Calculated properties

Calculations on ScTa4Mn5 (P4/mmm) with r²SCAN yield a density of electronic states at εF of 0.55 per eV per atom.
Calculations on Ba5Au (Cm) with r²SCAN yield a density of electronic states at εF of 0.51 per eV per atom.
Calculations on cubic Y4Sb3Te (Pm-3m) with r²SCAN+rVV10 yield a density of electronic states at εF of 0.24 per eV per atom.
Calculations on MoAl5 (P6322) with r²SCAN yield a density of electronic states at εF of 0.16 per eV per atom.
Calculations on monoclinic HfPdSi (P2_1/m) with r²SCAN yield a density of electronic states at εF of 0.24 per eV per atom.
With r²SCAN, we obtain for orthorhombic Cu2O3 (Cmmm) a density of electronic states at εF of 0.22 per eV per atom.
Calculations on cubic CsCd13 (Fm-3c) with r²SCAN yield a density of electronic states at εF of 0.21 per eV per atom.
Calculations on tetragonal Co2RuIr9 (P4/mmm) with r²SCAN yield a density of electronic states at εF of 0.86 per eV per atom.
Calculations on tetragonal TaCo3 (I4/mmm) with r²SCAN yield a density of electronic states at εF of 0.45 per eV per atom.
With r²SCAN, we obtain for monoclinic Ca2NiCu (P2_1/m) a density of electronic states at εF of 0.42 per eV per atom.
Calculations on rhombohedral Fe4Co3 (R3m) with r²SCAN yield a density of electronic states at εF of 0.45 per eV per atom.
With r²SCAN, we obtain for Y2GaAl2 (C2/m) a density of electronic states at εF of 0.51 per eV per atom.
With r²SCAN, we obtain for orthorhombic Cu5Zn3 (Cmmm) a density of electronic states at εF of 0.27 per eV per atom.
Calculations on Nb2IrPd (P4/mmm) with r²SCAN yield a density of electronic states at εF of 0.78 per eV per atom.
Calculations on tetragonal Y2AgAl (P4/mmm) with r²SCAN yield a density of electronic states at εF of 0.56 per eV per atom.
With r²SCAN, we obtain for Sc2Ag4Zn3 (Fmmm) a density of electronic states at εF of 0.53 per eV per atom.